Calculated properties

crystal, functional, valence offset (film less substrate) [eV], conduction offset (film less substrate) [eV]
monoclinic SrBi2O4(100) with a cubic CdS(110) overlayer, r2SCAN+rVV10 with HSE06 band edges, 0.493, -0.930
"Imma Zn2SnO4(001) [spinel (100)] on I-42d CdSnAs2(100), fit 2", r2SCAN+rVV10 with HSE06 band edges, -2.48, 0.143